When CsSi4(SeH)3Se7 [P1] is calculated with r²SCAN+rVV10, the largest Brillouin scattering figure of merit n⁷p²/ρv is 1648.9 10⁻⁹ m² s/kg, the pressure derivative of the average refractive index (dn/dP) is 117.46 10⁻³ per GPa, the stress-optical constant C_max is 51.51 per TPa and the max. AOFM for longitudinal acoustic waves is 252.4 10⁻¹⁵ s³/kg.
When La2SF4 [R-3m] is calculated with DFT-r2SCAN, the largest Brillouin scattering figure of merit n⁷p²/ρv is 46.7 10⁻⁹ m² s/kg, the pressure derivative of the average refractive index (dn/dP) is 1.97 10⁻³ per GPa, the stress-optical constant C_max is 8.9 per TPa and the max. AOFM for longitudinal acoustic waves is 1.65 10⁻¹⁵ s³/kg.
When Na2LiSbSe3 [P2_12_12_1] is calculated with r²SCAN+rVV10, the largest Brillouin scattering figure of merit n⁷p²/ρv is 1065 10⁻⁹ m² s/kg, the pressure derivative of the average refractive index (dn/dP) is 48.04 10⁻³ per GPa, the stress-optical constant C_max is 50.23 per TPa and the max. AOFM for longitudinal acoustic waves is 142.03 10⁻¹⁵ s³/kg.
When caesium hexafluorobismuthate [R-3] is calculated with r²SCAN+rVV10, the largest Brillouin scattering figure of merit n⁷p²/ρv is 154 10⁻⁹ m² s/kg, the pressure derivative of the average refractive index (dn/dP) is 26.04 10⁻³ per GPa and the max. AOFM for longitudinal acoustic waves is 21.67 10⁻¹⁵ s³/kg.
We ran r²SCAN+rVV10 on KNbS2 [P6_3/mmc] and found that its largest Brillouin scattering figure of merit n⁷p²/ρv is 1175.5 10⁻⁹ m² s/kg, its pressure derivative of the average refractive index (dn/dP) is -9.81 10⁻³ per GPa, its stress-optical constant C_max is 23.47 per TPa and its max. AOFM for longitudinal acoustic waves is 32.7 10⁻¹⁵ s³/kg.
When potassium tetrafluoroaurate(III) [I4/mcm] is calculated with r²SCAN+rVV10, the largest Brillouin scattering figure of merit n⁷p²/ρv is 161 10⁻⁹ m² s/kg, the pressure derivative of the average refractive index (dn/dP) is 13.63 10⁻³ per GPa, the stress-optical constant C_max is 25.5 per TPa and the max. AOFM for longitudinal acoustic waves is 14.29 10⁻¹⁵ s³/kg.
When Pb6MoO6(BO3)2 [Cmcm] is calculated with r²SCAN+rVV10, the largest Brillouin scattering figure of merit n⁷p²/ρv is 671 10⁻⁹ m² s/kg, the pressure derivative of the average refractive index (dn/dP) is 26.33 10⁻³ per GPa, the stress-optical constant C_max is 15.7 per TPa and the max. AOFM for longitudinal acoustic waves is 53.5 10⁻¹⁵ s³/kg.
When lead metaantimonate [P-31m] is calculated with r²SCAN+rVV10, the largest Brillouin scattering figure of merit n⁷p²/ρv is 149 10⁻⁹ m² s/kg, the pressure derivative of the average refractive index (dn/dP) is 3.35 10⁻³ per GPa, the stress-optical constant C_max is 10.58 per TPa and the max. AOFM for longitudinal acoustic waves is 4.64 10⁻¹⁵ s³/kg.
We ran r²SCAN+rVV10 on caesium iodate [Pmn2_1] and found that its largest Brillouin scattering figure of merit n⁷p²/ρv is 854.3 10⁻⁹ m² s/kg, its pressure derivative of the average refractive index (dn/dP) is 37.91 10⁻³ per GPa, its stress-optical constant C_max is 46.2 per TPa and its max. AOFM for longitudinal acoustic waves is 104.87 10⁻¹⁵ s³/kg.
When TlRe3Se4Cl2 [P-1] is calculated with r²SCAN+rVV10, the largest Brillouin scattering figure of merit n⁷p²/ρv is 3371.5 10⁻⁹ m² s/kg, the pressure derivative of the average refractive index (dn/dP) is 77.04 10⁻³ per GPa, the stress-optical constant C_max is 47.31 per TPa and the max. AOFM for longitudinal acoustic waves is 390.2 10⁻¹⁵ s³/kg.
When paralaurionite (lead chloride hydroxide) is calculated with r²SCAN+rVV10, the largest Brillouin scattering figure of merit n⁷p²/ρv is 433.9 10⁻⁹ m² s/kg, the pressure derivative of the average refractive index (dn/dP) is 21.16 10⁻³ per GPa, the stress-optical constant C_max is 23.03 per TPa and the max. AOFM for longitudinal acoustic waves is 35.1 10⁻¹⁵ s³/kg.
When Cs2AuF [Pmmm] is calculated with r²SCAN+rVV10, the largest Brillouin scattering figure of merit n⁷p²/ρv is 527.9 10⁻⁹ m² s/kg, the pressure derivative of the average refractive index (dn/dP) is 46.90 10⁻³ per GPa, the stress-optical constant C_max is 47.47 per TPa and the max. AOFM for longitudinal acoustic waves is 147.1 10⁻¹⁵ s³/kg.